Simulation summary

| Compound | Case | Functional | Remark | Result |
|---|---|---|---|---|
| OH-covered a-SiO2 with 4.1 OH nm⁻² | reaction O-H* + (O)2Si(OEt)2* → (O)3Si(OEt)* + EtOH (later ligand exchange; following O-H* + Si(OEt)4 → O-Si(OEt)3* + EtOH and then O-H* + O-Si(OEt)3* → (O)2Si(OEt)2* + EtOH; the grafted Si is bonded to two O of the surface), 1.45 nm² cell | HSE06-D3(BJ)//r2SCAN+rVV10 | r2SCAN+rVV10 missed its lab check on barriers; may be largely strain; one patch of a glass that a learned potential made | ΔE‡ 1.87 eV; reverse reaction barrier relative to the adsorbed product state 0.98 eV |
| reaction [SiO2(OH)2]²⁻ + C6H6O ⇌ [SiO2(C6H5O)(OH)]²⁻ + H2O in aqueous solution | ligand, in any protonation state: phenolate | ωB97M-V/SMD//B3LYP-D4 with 12 explicit outer waters | not checked against measurements, and ωB97M-V/SMD's mean absolute error on binding constants is 1.8 log units | log K at 25 °C -1.9; standard reaction Gibbs energy at 25 °C 10.8 kJ/mol |